DFT results

Formula, Symmetry, Theory, Remark, Electron effective mass m* [m_e]
MgZnTiSnO6, R3, GGA-PBEsol, doubtful, 0.54